First-principles data

Crystal & Space group & System & Method & Result \\
\hline
HP3-SiS2 & - & Fe_Si center, 12.5% Fe-doped & HSE06 hybrid DFT & lattice constant a 5.651 Å; lattice constant c 8.576 Å; mean distance from the doped site to its 4 nearest neighbours 2.218 Å; change in volume per atom 0.980 % \\
Lu3NiGa2InGe2 & Amm2 & - & DFT (PBEsol) & calculated band gap 0.0 eV \\
Ga6PAs5 & Pm & Si substituting for Ga (site 3 of 6), 1 in 12 & DFT (PBEsol) & calculated widest gap near the Fermi level 0.336 eV; calculated gap between filled and empty levels 0.000 eV \\
Sr4GeTeI2 & P2/m & neutral Te_Sr center (next to 2 Ge, 3 I and 1 Te), relative to the pure elements, supercell of 32 atoms & DFT (PBEsol) & formation energy 0.5 eV \\